[B3LYP-D4/C-PCM with no outer waters] [Cr(C2H8N2)(H2O)4]³⁺(aq), octahedral, quartet, ligand bound by 2 amine N; ligand, in any protonation state: ethylenediamine: O–H bond length for the most positively charged H = 0.974 Å, zero-point energy = 573.8 kJ/mol, ligancy of Cr = 6